{"compound": "monoclinic La2Si2O7 (001) contacted by hexagonal Mg (10-10), fit 3", "method": "r2SCAN+rVV10 with HSE06 band edges", "remark": "this method failed a lab check: a barrier's change between two metals on one substrate", "φBn [eV]": 1.43, "φBp [eV]": 5.52}
{"compound": "Fm-3m Al(100) on P21/c HfO2(111)", "method": "r2SCAN+rVV10 with HSE06 band edges", "remark": "this method failed a lab check: a barrier's change between two metals on one substrate", "φBn [eV]": 1.15, "φBp [eV]": 4.51, "lab value": "Al on HfO2: Schottky barrier for electrons 2.5 eV (ALD film on (100) Si, internal photoemission)"}
{"compound": "orthorhombic CsS (011) contacted by cubic VN (100), fit 2", "method": "r2SCAN+rVV10 with HSE06 band edges", "remark": "this method failed a lab check: a barrier's change between two metals on one substrate", "φBn [eV]": 1.46, "φBp [eV]": 1.24}
{"compound": "orthorhombic PtF4 (110) contacted by fcc Cu (111)", "method": "r2SCAN+rVV10 with HSE06 band edges", "remark": "this method failed a lab check: a barrier's change between two metals on one substrate", "φBn [eV]": 1.06, "φBp [eV]": 2.24}
{"compound": "TiGe2/InAs (110) contact", "method": "r2SCAN with HSE06 band edges", "remark": "this method failed a lab check: a barrier's change between two contacts on one III–V crystal; this method failed a lab check: a barrier's change between two nitrides or other such compounds on Si or Ge", "φBn [eV]": -0.582, "φBp [eV]": 0.831}
{"compound": "interface between Ir (111) and In2O3 (01−12) (corundum type)", "method": "r2SCAN+rVV10 with HSE06 band edges", "φBn [eV]": 0.148}
{"compound": "interface between Cr (110) and scheelite-type SrMoO4 (001)", "method": "r2SCAN+rVV10 with HSE06 band edges", "φBn [eV]": 0.694}
{"compound": "cubic BaTe (100) contacted by TaN (11-20) [P-6m2]", "method": "r2SCAN+rVV10 with HSE06 band edges", "remark": "this method failed a lab check: a barrier's change between two metals on one substrate", "φBn [eV]": 0.313, "φBp [eV]": 1.73}
{"compound": "Pd2Si/AlP (110) contact", "method": "r2SCAN with HSE06 band edges", "remark": "this method failed a lab check: a barrier's change between two contacts on one III–V crystal; this method failed a lab check: a barrier's change between two nitrides or other such compounds on Si or Ge", "φBn [eV]": 0.895, "φBp [eV]": 1.36}
{"compound": "monoclinic As2Se3 (010) contacted by tetragonal Ta2Ni (110)", "method": "r2SCAN+rVV10 with HSE06 band edges", "remark": "this method failed a lab check: a barrier's change between two metals on one substrate", "φBn [eV]": 1.02, "φBp [eV]": 0.943}
{"compound": "stannite Cu2CdSnTe4 (103) contacted by tetragonal CuAl2 (101)", "method": "r2SCAN+rVV10 with HSE06 band edges", "remark": "this method failed a lab check: a barrier's change between two metals on one substrate", "φBn [eV]": 0.218, "φBp [eV]": 0.294}
{"compound": "amorphous Er2Si2O7 on 4H-SiC", "method": "r2SCAN with hybrid band edges", "remark": "a learned potential made the glass; this method failed a lab check: barrier for electrons; 4f levels left out", "conduction band offset (Er2Si2O7 relative to 4H-SiC) [eV]": 1.76}
{"compound": "Fm-3m Cu(111) on Fm-3m Mg2Sn(111)", "method": "r2SCAN+rVV10 with HSE06 band edges", "remark": "this method failed a lab check: a barrier's change between two metals on one substrate", "φBn [eV]": -0.0758, "φBp [eV]": 0.117}
{"compound": "trigonal SrMg2As2 (0001) contacted by hexagonal HfB2 (10-11), fit 2", "method": "r2SCAN+rVV10 with HSE06 band edges", "remark": "this method failed a lab check: a barrier's change between two metals on one substrate", "φBn [eV]": 0.574, "φBp [eV]": 1.28}
{"compound": "Cmcm YSi(010) on P-4m2 AlInAs2(100) [zincblende (110)]", "method": "r2SCAN+rVV10 with HSE06 band edges", "remark": "this method failed a lab check: a barrier's change between two metals on one substrate", "φBn [eV]": 0.701, "φBp [eV]": 0.697}
{"compound": "cubic AlP (110) contacted by α-Ti2Se (110)", "method": "r2SCAN+rVV10 with HSE06 band edges", "remark": "this method failed a lab check: a barrier's change between two metals on one substrate", "φBn [eV]": 0.673, "φBp [eV]": 1.59}